{"formula": "CsRb2AgO4NF", "sg": "P321, #150", "case": "NSP calculation", "xc": "DFT-r2SCAN", "density [g/cm³]": 4.09, "cohesive energy [eV/atom]": 3.50}
{"formula": "AlCuYP", "sg": "P2_1/m, #11", "xc": "r2SCAN+rVV10", "density [g/cm³]": 4.89, "energy above competing phases [meV/atom]": 57, "cohesive energy [eV/atom]": 4.94, "states at Fermi level [per eV per atom]": 0.15}